Computed values

According to B3LYP-D4/C-PCM, the first transition state in the aqueous cleavage of the Si-O bond of Si(OH)3-OH by H3PO4 (3 further explicit waters, etchant at 1 mol/L, associative path; at this point: Si-O forms) has a Si-O distance (bond to the leaving group) of 1.645 Å, a magnitude of the imaginary frequency of 136 cm-1, a Si-O distance (forming bond) of 2.198 Å and an angle between the forming bond and the bond to the leaving group of 81 degrees.
According to LAK + Boltzmann transport with a constant mean free path, Sr3 Tl5 in Cmcm, orthorhombic (DFT-r2SCAN optimised structure, b0 < a0 < c0) (remark: not checked against measurements) has a transverse orbital magnetoresistance Δρ/ρ (averaged over three axes, with field times mean free path at 100 T nm) of 4.4 %, a transverse orbital magnetoresistance Δρ/ρ (averaged over three axes, with field times mean free path at 1000 T nm) of 82 %, a longitudinal orbital magnetoresistance Δρ/ρ (averaged over three axes, with field times mean free path at 100 T nm) of 2.4 % and a longitudinal orbital magnetoresistance Δρ/ρ (averaged over three axes, with field times mean free path at 1000 T nm) of 36 %.
According to r²SCAN+rVV10, one HF molecule in BPSG dielectric containing three boron and two phosphorus atoms per 14 silicon atoms (represented by Si28B6P4O75) (at the bottleneck in one periodic cell, closest contact 2.35 Å between H of the gas and O of the glass, opening centred 2.22 Å from the nearest atom of the undisturbed structure) (remark: not checked against measurements; the glass is a bond-switching model; for the intact gas, which may also react with the glass) has a barrier to permeation (highest point of the easiest path through the glass, relative to the free gas) of -0.17 eV, a barrier to diffusion (highest point of the easiest path through the glass, relative to the lowest site) of 0.54 eV and a zero-point correction to the barrier to permeation of 0.04 eV.
At the rev-vdW-DF2 level, CH3C(O)CHC(CH2)O/Mo(111) shows a net Bader charge on the adsorbate of -1.63 e, a work function change on adsorption (one adsorbate per 1.2 nm²) of -0.40 eV and a highest harmonic wavenumber of the adsorbate of 3086 cm-1.
According to scalar-relativistic r²SCAN, an isolated pair of neutral H and He atoms (lowest electronic state found) has a highest occupied orbital energy (1.2 Å apart) of -6.13 eV, a highest occupied orbital energy (1.3 Å apart) of -6.55 eV, a highest occupied orbital energy (1.4 Å apart) of -6.89 eV, a highest occupied orbital energy (1.5 Å apart) of -7.16 eV, a highest occupied orbital energy (1.6 Å apart) of -7.37 eV and a highest occupied orbital energy (1.8 Å apart) of -7.66 eV.
According to optB86b-vdW, 3L-WSe2 in the AbA/BcB/CaC configuration (site order: bottom to top, uppercase = anion) (remark: not checked against measurements) has a mean electrostatic potential at layer 2's atoms minus layer 1's (from the bottom) of -41.1 mV and a mean electrostatic potential at layer 3's atoms minus layer 2's (from the bottom) of -58.5 mV.
At the HSE level, an O vacancy near the interface of SiO2 on 4H-SiC(11-20) (4.0 Å into the amorphous SiO2 from interface 2, at a site bonded to 2 Si) (remark: one site in one model; a metastable level; not converged with the cell's size; this method missed its lab check) shows a transition level above valence band of amorphous SiO2 (+1/0) of 2.55 eV and a transition level below conduction band of amorphous SiO2 (+1/0) of 4.92 eV.
At the optB88-vdW//rev-vdW-DF2 level, the reaction star-C4* → CCC* + C* on Ni/Si-terminated NiSi(111) (star-C4: three bare carbon atoms around a fourth) (remark: the same calculation in rev-vdW-DF2 missed its lab check; the surface itself rearranges) shows an activation barrier from the adsorbed reactant of 1.27 eV.
According to r²SCAN, the intrinsic stacking fault on (111) in ZnS in F-43m (with 2×10²⁰ free electrons per cm³) has an expansion normal to the fault of 0.019 Å.
According to ωB97M-V//ωB97X-D3(BJ), gaseous GaMe2(PH3) (name: dimethyl(phosphine)gallium) (remark: not checked against measurements) has a vertical ionization energy of 6.05 eV, an adiabatic ionization energy of 5.17 eV, a vertical electron affinity of 0.24 eV, an adiabatic electron affinity of 0.86 eV and an anion vertical detachment energy of 1.26 eV.
According to HSE, Fe_Ga accompanied by added H near the interface of an a-SiO2 layer on a-InGaZnO4 (model #2) (4.1 Å from interface 1 on the amorphous InGaZnO4 side) (remark: one site in one model; not checked against measurements) has a binding energy (positive if bound) relative to interstitial H 5.0 Å into the amorphous InGaZnO4 (Fermi level at mid-gap of amorphous InGaZnO4) of 0.31 eV and a binding energy (positive if bound) relative to interstitial H 5.0 Å into the amorphous InGaZnO4 (Fermi level at the CBM of amorphous InGaZnO4) of 0.31 eV.
According to HSE06 ΔSCF on r²SCAN+rVV10 geometries, a surface O atom (bonded to H and Al, and to Al of the adsorbate; donating 2 H bonds to O; 0.2 Å above the adsorbate-free surface's top heavy atom) beside the adsorbed product of the step O-H* + O-AlMe(OiPr)* → (O)2Al(OiPr)* + CH4 (earlier: AlMe2(OiPr) monomer binds at O-H and loses Me as CH4) on hydroxyl-terminated α-Al2O3(0001) at a bridging OH coverage of 15.3 nm⁻² (surface coverage 0.73 nm⁻²) (remark: its lab check passed, but had no case like this; the product may have lower forms) has a core-level O 1s binding energy (from the vacuum level of the adsorbate-free surface, calibrated to one measured line) of 536.26 eV and a core-level O 1s binding-energy shift (relative to the substrate's own line) of 2.11 eV.
According to r²SCAN, an O atom (bonded to 2 In and 1 Zn; 3.54 Å from the defect) at interstitial H (charge -1; as a hydroxyl; nearest metals Ga at 2.4 Å, Zn at 2.4 Å, Ga at 2.6 Å, In at 2.8 Å and Zn at 2.9 Å) in amorphous multicomponent oxide with In, Ga and Zn cations in a mole ratio of 2:2:1 (remark: such values missed their lab check; a learned potential made the glass; it may ionize in a larger cell; metals trap two of the electrons, and in HSE06 such forms are almost never as stable as charge +1) has a quadrupole coupling C_Q of ¹⁷O of 4.44 MHz and a field-gradient asymmetry η of 0.17.
According to r²SCAN molecular dynamics, one impact of a neutral 25 eV Ar atom on bare (-111)-oriented monoclinic HfO2 surface (incidence ⊥ surface, O 0.83 Å off the incident axis at depth 1.0 Å, Hf 1.46 Å off it at depth 1.5 Å, slab T = 0 K, depth from the top host atom (+ below, − above)) (remark: one trajectory, not a mean) has a depth of the projectile (at 1.2 fs) of -2.77 Å, a depth of the projectile (at 7.1 fs) of -2.12 Å, a depth of the projectile (at 13 fs) of -1.47 Å, a depth of the projectile (at 19.1 fs) of -0.82 Å, a depth of the projectile (at 25.9 fs) of -0.19 Å and a depth of the projectile (at 36.3 fs) of 0.37 Å.
According to r²SCAN, Rh in Fm-3m, cubic (under negative hydrostatic pressure) (remark: run without spin, though a magnetic state lies lower at the highest stress) has a volume change (at 0.8% mean linear strain) of 2.4 %, a volume change (at 2% mean linear strain) of 6.1 %, a volume change (at 4% mean linear strain) of 12.5 %, a volume change (at 6% mean linear strain) of 19.1 % and a volume change (at 8% mean linear strain) of 26.0 %.
According to r²SCAN+rVV10, the reaction AlCl* + F* + SiCl4(g) → AlCl2* + SiFCl3(g) at the added Al atom (originally bonded to 5 F) on α-AlF3(01-12) with one added AlF3 unit (1.92 nm² cell) (remark: not checked against measurements; a state may be metastable) has a reaction energy of the ligand's uptake of -0.08 eV.